First-principles data

MnAl2Si (20-23) (P63/mmc, hexagonal) by r2SCAN meta-GGA -> E_surf 1.6 J m-2
NbNi (Cmcm), (010) surface, no spin by r2SCAN meta-GGA -> E_surf 2.2 J m-2
Rb2Au5In3 (213) (C2/m, monoclinic) by r2SCAN meta-GGA (remark: perhaps lowered by a distortion) -> E_surf 0.5 J m-2
In4SeS5 (110) (Imma, orthorhombic) by r2SCAN meta-GGA -> E_surf 0.4 J m-2
calcium-ferrite-type CaGa2O4 (011) (Pnma, orthorhombic) by r2SCAN meta-GGA -> E_surf 1.5 J m-2
Fe3CoGa (10-11) (R-3m, rhombohedral) by r2SCAN meta-GGA -> E_surf 2.4 J m-2
Sm2FeGe4 (100) (Amm2, orthorhombic) by DFT (PBEsol) -> E_surf 1.3 J m-2
Pb2Ti4O9F2 (110) (C2/m, monoclinic) by r2SCAN+rVV10 -> E_surf 0.8 J m-2
Rb3BAs2 (C2/c), (11-1) surface by r2SCAN meta-GGA -> E_surf 0.2 J m-2
rocksalt PbTe (311) by r2SCAN+rVV10 -> E_surf 0.5 J m-2
Fe13Ge3 (100) (Pm-3m, cubic) by r2SCAN meta-GGA -> E_surf 1.9 J m-2
La6Ir2O (101) (P21/c, monoclinic) by r2SCAN meta-GGA -> E_surf 0.8 J m-2